When iridium at the hafnium position (Ir_{Hf}) in monoclinic HfO2 (-2 charge state, S = 1/2, symmetry close to C1) is calculated with DD-PBE0 on HSE06 geometries (remark: this charge is never the stable one), the net spin on all the Hf atoms is 0.00 electrons, the net spin on all the Ir atoms is 0.82 electrons and the net spin on all the O atoms is 0.18 electrons.